DFT results

DFT (PBEsol) run on CoMnS3 in P21/m, (010) surface, 11.4 Å film (remark: doubtful) finished: surface energy = 0.81 J/m²
DFT (PBEsol) run on Mn3Co2 in C2/m, (001) surface, 11.6 Å film (remark: doubtful) finished: work function = 4.43 eV
r²SCAN+SOC run on HfNiRhZn in I-4m2, #119, Zr substituting for Hf, 1 out of 8 finished: density of states within about 0.4 eV of the Fermi level = 0.370 states/eV per atom
DFT (r2SCAN) run on BaMoO3 in P63/mmc, Bi substituting for Mo, 1 in 8 finished: substitution energy = 3.28 eV
DFT (r2SCAN) run on F2Ra in Fm-3m, #225, (110) surface plane, film thickness 9.0 Å finished: surface energy = 0.44 J/m²
WC run on C2Mg, (110) slab, around 14 angstroms thick, outermost carbon swapped out for germanium finished: ionization energy = 5.31 eV
hybrid DFT (HSE06) run on Zr6MnIn2 in P-62m, neutral Zr vacancy (14-fold site), 27-atom cell finished: density of states within about 0.4 eV of the Fermi level = 0.728 states/eV per atom
DFT (PBEsol) run on AuCu5, (10-10) slab, t_film ≈ 12 Å, surface ∥ parent {11-20}_hex, Ni replacing the outermost Cu finished: density of states within about 0.2 eV of the Fermi level = 0.756 states/eV per atom, spin polarisation near the Fermi level = -32.56 %, largest spin moment on one atom = 0.297 μB
r²SCAN+SOC run on CdISbSe2 in C2/m, #12, (100) surface plane, film thickness 13.5 Å (remark: doubtful: it includes the strain energy of another functional's geometry) finished: surface energy = 0.18 J/m²
DFT (r2SCAN) run on Hf5N4O6Zr in Cm, #8, neutral vacant Hf site (site 3 of 5), periodic cell with 32 atoms (remark: doubtful) finished: largest spin moment on one atom = 1.087 μB
DFT (r2SCAN) run on Co2Ge2Ni2Pd2Si in Pm, #6 finished: magnetic moment = 0.29 μB per atom
hybrid DFT (HSE06) run on Hf4MoPd3 in P4/mmm, (110) surface, 6.9 Å film finished: calculated band gap = 0.00 eV
r²SCAN+D3(BJ) run on MgAg2SiS4 in I-42m, (100) surface, 11.0 Å film finished: calculated band gap = 1.96 eV
DFT (PBEsol) run on In5MgNi in P4/mmm, #123, Ca substituting for Mg, 1 out of 4 finished: substitution energy = -1.43 eV
HSE12 run on CN4NbZr4 in R-3m, #166, neutral vacant Zr site (next to 6 N), periodic cell with 30 atoms finished: density of states within about 0.4 eV of the Fermi level = 0.172 states/eV per atom
DFT (PBEsol) run on Ni3Y2 in Cmce, #64, (110) surface plane, film thickness 4.4 Å finished: density of states within about 0.2 eV of the Fermi level = 0.779 states/eV per atom
HSE12 run on CuIrS2, (11-20) slab, roughly 14 angstroms thick, using the ordered phase's crystallographic axes, outermost iridium atoms replaced by titanium finished: calculated band gap = 0.00 eV
hybrid DFT (HSE06) run on Cd5PbS6 in C2/m, #12 finished: density = 6.258 g/cm³, mean distance to the nearest neighbour = 2.684 Å, lattice constant a = 6.778 Å, lattice constant b = 11.77 Å, lattice constant c = 6.775 Å, β of the conventional cell = 109.2 °
DFT (PBEsol) run on C3Mg2 in C2/m, #12 finished: calculated widest gap near the Fermi level = 1.680 eV, calculated gap between filled and empty levels = 1.680 eV
DFT (PBEsol) run on GaNi2Sc4Zn in R-3m, #166 (remark: without LO-TO splitting) finished: highest zone-center phonon = 247 cm⁻¹
DFT (PBEsol) run on Zr2NbAu in P4/mmm, neutral Au-on-Nb antisite, 32-atom cell finished: density of states within about 0.4 eV of the Fermi level = 1.016 states/eV per atom
hybrid DFT (HSE06) run on W5CrN6 in P3m1, neutral W vacancy (site 5 of 5), 48-atom cell (remark: doubtful) finished: net spin moment of the cell = 7.527 μB
SG4 run on Au2Ga2HfLa in P-6m2, #187, (11-20) surface plane, film thickness 6.7 Å finished: density of states within about 0.2 eV of the Fermi level = 0.844 states/eV per atom
hybrid DFT (HSE06) run on Ba3In2O5Te in P4/mmm, #123 finished: calculated band gap = 0.68 eV